First-principles data

gaseous NiI2⁺, doublet, rearranged, cation of: nickel diiodide by ωB97X-D3(BJ) (remark: the ion may have a lower form) => d_min(Ni–I) 2.561 Å, ∠I–Ni–I 63 °